## Co2La2Mg in Cmmm, +2.4% [001] uniaxial strain
PBEsol results
maximum first-shell bond length around magnesium: 3.011 Å
mean lateral strain ε_lat: -0.871 %

## ZnCdMg2S4 in Cm, under 3 GPa pressure
r²SCAN results
maximum first-shell bond length around magnesium: 2.417 Å
volume change: -4.150 %